DFT results

| crystal | space group | system | theory | remark | result |
|---|---|---|---|---|---|
| zinc-blende InP | F-43m | substitutional Ru on the In site | r²SCAN+rVV10 with HSE06 band edges | less sure for a partly filled d or f shell | transition level above valence band (+1/0) 0.89 eV; transition level below conduction band (+1/0) 0.53 eV |
| m-HfO2 | - | substitutional W on the Hf site | DD-RSH-CAM | spin-orbit coupling matters here, and is left out; less sure for a partly filled d or f shell; a charge may not be stable | transition level above valence band (0/-1) 6.02 eV; transition level below conduction band (0/-1) 0.76 eV; transition level above valence band (-1/-2) 6.18 eV; transition level below conduction band (-1/-2) 0.61 eV |
| Co substituting for Hf in free-standing monolayer 1T-HfS2 | - | - | r²SCAN+rVV10 | the carrier is lower when delocalised; such values missed their lab check | transition level above valence band (+2/+1) -0.47 eV; transition level below conduction band (+2/+1) 2.09 eV; transition level relative to the vacuum level (+2/+1) -7.18 eV; transition level above valence band (+1/0) -0.35 eV; transition level below conduction band (+1/0) 1.98 eV; transition level relative to the vacuum level (+1/0) -7.06 eV |
| 3C-SiC | - | Au interstitial | HSE06 + a hydrogenic model with r²SCAN's band mass | a lower state may be missing; spin-orbit coupling matters here, and is left out; less sure for a partly filled d or f shell; this method missed its lab check | transition level above valence band (+1/0) 2.19 eV; transition level below conduction band (+1/0) 0.04 eV |
| vacancy of B in free-standing monolayer h-BN | - | - | HSE06 | such values missed their lab check | transition level above valence band (0/-1) 2.25 eV; transition level relative to the vacuum level (0/-1) -4.32 eV; transition level above valence band (-1/-2) 6.09 eV; transition level relative to the vacuum level (-1/-2) -0.48 eV |
| diamond (C) | - | substitutional Ti, lowest-energy structure taken separately for each charge | r²SCAN | one charge would lose its carrier to a band | transition level above valence band (+1/0) -0.29 eV; pressure coefficient of the transition level's height above the valence band (+1/0) 0 meV/GPa; pressure coefficient of the transition level's depth below the conduction band (+1/0) 6 meV/GPa |
| single interstitial Y atom in a-Si4O5N2 | - | mean over the most stable site of each cell | r²SCAN+rVV10 on r²SCAN geometries | not checked against measurements; a learned potential made the glass; an electronic state is unsure | transition level above valence band (+1/0) 2.46 eV |
| O_Se substitution with a neighbouring V_Se on the far side of free-standing 1L 2H-WSe2 | - | - | HSE06 | the carrier is lower when delocalised; such values missed their lab check | transition level above valence band (+1/0) -0.39 eV; transition level below conduction band (+1/0) 2.47 eV; transition level relative to the vacuum level (+1/0) -5.86 eV |
| alpha-quartz SiO2 | P3221 | substitutional Bi on the Si site | DD-RSH-CAM | spin-orbit coupling matters here, and is left out; the host's gap may be too wide; this method missed its lab check | transition level above valence band (+1/0) 4.40 eV; transition level below conduction band (+1/0) 6.52 eV; transition level above valence band (0/-1) 5.12 eV; transition level below conduction band (0/-1) 5.80 eV; transition level above valence band (-1/-3) 9.93 eV; transition level below conduction band (-1/-3) 1.00 eV |
| a vacancy of W in free-standing monolayer WS2 (2H) under 2% biaxial tension | - | - | rev-vdW-DF2 | such values missed their lab check | transition level above valence band (+1/0) -0.37 eV; transition level below conduction band (+1/0) 1.82 eV; transition level relative to the vacuum level (+1/0) -6.23 eV; transition level above valence band (0/-1) 0.88 eV; transition level below conduction band (0/-1) 0.57 eV; transition level relative to the vacuum level (0/-1) -4.98 eV |
| diamond cubic Si | Fd-3m | interstitial C next to interstitial H, net spin 1 μB at charge 0 and 0 μB at charge -1 | HSE06 | - | transition level above valence band (0/-1) 1.07 eV; transition level below conduction band (0/-1) 0.07 eV |
| adatom of H on free-standing monolayer MoS2 (2H) under 2% biaxial tension | - | - | rev-vdW-DF2 | such values missed their lab check | transition level above valence band (+1/0) 0.87 eV; transition level below conduction band (+1/0) 0.44 eV; transition level relative to the vacuum level (+1/0) -5.19 eV; transition level above valence band (0/-1) 1.49 eV; transition level below conduction band (0/-1) -0.18 eV; transition level relative to the vacuum level (0/-1) -4.57 eV |
| a-InGaZnO (In:Ga:Zn = 2:3:1) with one O atom replaced by N | - | original local environment of the O site: 1 Ga at 1.86 Å, 1 Zn at 2.05 Å, 2 In at 2.10 and 2.30 Å | HSE06 | a learned potential made the glass; not checked against measurements, and a related check on crystals missed; one site in one model | transition level above valence band (+1/-1) 1.73 eV |
| α-Bi2Te3 | - | Al interstitial | HSE06 + a hydrogenic model with r²SCAN's band mass | a lower state may be missing; spin-orbit coupling matters here, and is left out; this method missed its lab check | transition level above valence band (+1/0) 0.83 eV; transition level below conduction band (+1/0) 0.00 eV |
| sapphire (Al2O3) | - | Cr interstitial | r²SCAN with HSE06 band edges | a lower state may be missing; the guest may have taken a host atom's site; less sure for a partly filled d or f shell; an unsure finite-size correction; the host's gap may be too narrow | transition level above valence band (+3/+2) 3.87 eV; transition level below conduction band (+3/+2) 4.24 eV |
| C on Te's site in free-standing monolayer 2H-MoTe2 | - | - | r²SCAN+rVV10 | such values missed their lab check | transition level above valence band (0/-1) 0.96 eV; transition level below conduction band (0/-1) 0.22 eV; transition level relative to the vacuum level (0/-1) -4.12 eV; transition level above valence band (-1/-2) 1.61 eV; transition level below conduction band (-1/-2) -0.43 eV; transition level relative to the vacuum level (-1/-2) -3.47 eV |
| rock-salt MgO | - | B interstitial | DD-RSH-CAM | a lower state may be missing; the host's gap may be too wide; this method missed its lab check | transition level above valence band (+3/0) 6.04 eV; transition level below conduction band (+3/0) 2.48 eV; transition level above valence band (0/-1) 6.60 eV; transition level below conduction band (0/-1) 1.93 eV; transition level above valence band (-1/-2) 8.07 eV; transition level below conduction band (-1/-2) 0.46 eV |
| Pb2ZrTiO6 | R3m | W interstitial | r²SCAN with HSE06 band edges | a lower state may be missing; spin-orbit coupling matters here, and is left out; less sure for a partly filled d or f shell; the carriers may be the host's own; a charge may not be stable; the host's gap is unsure | transition level above valence band (-1/-2) 3.42 eV; transition level below conduction band (-1/-2) 0.46 eV |
| free-standing SnO monolayer with an O adatom | - | - | HSE06 | one charge is never the lowest in HSE06 (negative U); such values missed their lab check | transition level above valence band (+2/+1) 0.70 eV; transition level below conduction band (+2/+1) 3.29 eV; transition level relative to the vacuum level (+2/+1) -5.40 eV; transition level above valence band (+1/0) 0.54 eV; transition level below conduction band (+1/0) 3.45 eV; transition level relative to the vacuum level (+1/0) -5.56 eV |
| rhombohedral GeTe | - | substitutional B on the Ge site | HSE06 | spin-orbit coupling matters here, and is left out; this method missed its lab check | transition level above valence band (+1/0) 0.44 eV; transition level below conduction band (+1/0) 0.28 eV |
| Ga substituting for Sn in free-standing monolayer 1T-SnSe2 | - | - | r²SCAN+rVV10 + spin-orbit coupling | one charge is never the lowest in HSE06 (negative U); such values missed their lab check | transition level above valence band (+1/0) 0.46 eV; transition level below conduction band (+1/0) 0.62 eV; transition level relative to the vacuum level (+1/0) -5.84 eV; transition level above valence band (0/-1) 0.37 eV; transition level below conduction band (0/-1) 0.70 eV; transition level relative to the vacuum level (0/-1) -5.92 eV |
| rutile SnO2 | - | substitutional Pd on the Sn site | HSE06 | less sure for a partly filled d or f shell; a charge may not be stable; the host's gap may be too narrow | transition level above valence band (0/-1) 2.84 eV; transition level below conduction band (0/-1) 0.03 eV |
| Au adatom on a freestanding 2H-MoSe2 monolayer | - | - | r²SCAN+rVV10 | such values missed their lab check | transition level above valence band (+1/0) 0.16 eV; transition level below conduction band (+1/0) 1.41 eV; transition level relative to the vacuum level (+1/0) -5.42 eV; transition level above valence band (0/-1) 1.38 eV; transition level below conduction band (0/-1) 0.19 eV; transition level relative to the vacuum level (0/-1) -4.20 eV |
| HfZrO4 | Cmmm | substitutional Ta on the Hf site | DD-RSH-CAM | spin-orbit coupling matters here, and is left out; less sure for a partly filled d or f shell; this method missed its lab check | transition level above valence band (+1/0) 5.20 eV; transition level below conduction band (+1/0) 1.25 eV |